compound; system; theory; shortest Ir-Ir bond length at the adsorbate/surface interface [Å]; shortest O–Ir bond length between adsorbate and surface [Å]; shortest C–Ir bond length between adsorbate and surface [Å]; r_max(Ir–O), adsorbate-internal bonds [Å]; r_max(O–C), adsorbate-internal bonds [Å]; length of the longest C-C bond within the adsorbed species [Å]
IrO(hfac) adsorbed on Ir(211); hfac: hexafluoroacetylacetonate; rev-vdW-DF2; 2.59; 1.93; 2.18; 2.22; 1.35; 1.55